{"formula": "Li₂NbO₆Ta", "sg": "R-3", "case": "(0001) plane strained biaxially by +2%", "xc": "DFT (PBEsol)", "volume [Å³ per atom]": 10.8}